Computed values

formula	space group	case	method	result
Mg2CdZn3S3Se3	P31m	-	DFT-PBE	static dielectric constant ε0 9.4
Mg3Bi	Pm-3m	Cd substituting for Bi, 12.5% Cd	DFT-PBE	DOS near EF (about ±0.4 eV) 0.378 states/eV per atom
Mg4SnSi3N8	No. 160	-	PET-OMAD-S (machine-learned potential)	θD from elastic constants 635.2 K
Cd2HgSTe2	No. 44	(010)-oriented surface, 6.7 Å thick film	DFT (r2SCAN)	average nearest-neighbor distance 2.667 Å; z_max − z_min of the slab's atomic positions 5.177 Å; minimum atomic pair distance r_min 2.504 Å